- L12 Pt3Ti (space group Pm-3m, No. 221), Si dopant on a Pt site, 1 in 24: HSE ΔE_sub 1.99 eV